DFT results

Calculations on Sc$_2$CuKS$_4$ in Cmcm, no. 63 with r2SCAN yield an E$_f$ of -1.8 eV per atom.
Calculations on elpasolite FeNaRb$_2$F$_6$ with PBE yield an E$_f$ of -2.6 eV per atom.
Calculations on CuIn2AsTe2 in I-4m2 with HSE06 yield an E$_f$ of -0.4 eV per atom.
Calculations on IrSbP in P2$_1$/c, no. 14 with r2SCAN yield an E$_f$ of -0.6 eV per atom.
Calculations on ordered Na$_{0.5}$Li$_{1.5}$ZnO$_2$ in C2, no. 5 with r2SCAN yield an E$_f$ of -1.8 eV per atom.
With r2SCAN, we obtain for cubic perovskite HgCsF$_3$ in Pm$\bar{3}$m, no. 221 an E$_f$ of -2.2 eV per atom.
With r2SCAN, we obtain for Bi$_2$PdK$_2$ in Cmcm, no. 63 an E$_f$ of -0.4 eV per atom.
Calculations on TiP2O6 in R-3 with r²SCAN+rVV10 yield an E$_f$ of -2.6 eV per atom.
With PBE, we obtain for Mg$_2$La$_2$S$_5$ in Cmc2$_1$, no. 36 an E$_f$ of -1.8 eV per atom.
Calculations on TiCa$_4$N$_4$ in P$\bar{1}$, no. 2 with r2SCAN yield an E$_f$ of -1.4 eV per atom.
Calculations on MgCuTlSe$_2$ in Cccm, no. 66 with PBEsol yield an E$_f$ of -0.6 eV per atom.
With r²SCAN+U, we obtain for CrAlO$_3$ in C2/m, no. 12 an E$_f$ of -2.9 eV per atom.
Calculations on NiCa$_2$Si$_2$ in C2/m, no. 12 with r2SCAN yield an E$_f$ of -0.6 eV per atom.
Calculations on Ni$_3$Ba$_2$C$_6$ in P$\bar{3}$m1, no. 164 with r²SCAN+rVV10 yield an E$_f$ of -0.1 eV per atom.
With PBE, we obtain for Be$_2$Hf in P6/mmm, no. 191 an E$_f$ of -0.2 eV per atom.
With r²SCAN+rVV10, we obtain for GaFe$_2$AgTe$_4$ in I$\bar{4}$2m, no. 121 an E$_f$ of -0.1 eV per atom.
With r2SCAN, we obtain for Ni$_2$Sb$_3$Te in P2$_1$, no. 4 an E$_f$ of -0.2 eV per atom.
With r2SCAN, we obtain for Pb$_2$Tl$_3$Pd$_3$Cs in P$\bar{3}$m1, no. 164 an E$_f$ of -0.2 eV per atom.
With HSE06, we obtain for NbBO$_6$Te in P$\bar{1}$, no. 2 an E$_f$ of -2.0 eV per atom.
Calculations on C36 Fe$_2$Sc with r2SCAN yield an E$_f$ of -0.2 eV per atom.
Calculations on CdPb$_2$O$_2$Cl$_2$ in C2/m, no. 12 with r²SCAN+rVV10 yield an E$_f$ of -1.4 eV per atom.
With r2SCAN, we obtain for AlCuTi$_2$B$_5$ in Cmcm, no. 63 (spin polarization neglected) an E$_f$ of -0.8 eV per atom.
Calculations on CsAlTe2 in I-42d with HSEsol yield an E$_f$ of -0.9 eV per atom.
With r²SCAN+rVV10, we obtain for Zn(OH)2·3H2O in P1 an E$_f$ of -1.1 eV per atom.
With r2SCAN, we obtain for FeWB$_2$ in Pnma, no. 62 an E$_f$ of -0.2 eV per atom.
With r2SCAN, we obtain for UHfTa2C4 in R-3m (no spin) an E$_f$ of -0.8 eV per atom.
With r2SCAN, we obtain for Pt$_5$MnAs in P4/mmm, no. 123 an E$_f$ of -0.4 eV per atom.
With r2SCAN, we obtain for Cd$_2$HgI$_6$ in I$\bar{4}$2m, no. 121 an E$_f$ of -0.6 eV per atom.
Calculations on In$_2$KF$_7$ in Cmmm, no. 65 with PBEsol yield an E$_f$ of -2.6 eV per atom.
With r2SCAN, we obtain for BeFe$_3$Ti$_2$ in P6$_3$/mmc, no. 194 an E$_f$ of -0.2 eV per atom.
Calculations on PtYGe$_2$ in Immm, no. 71 with r2SCAN yield an E$_f$ of -0.9 eV per atom.
With r2SCAN, we obtain for ScPtGa in Pnma an E$_f$ of -1.2 eV per atom.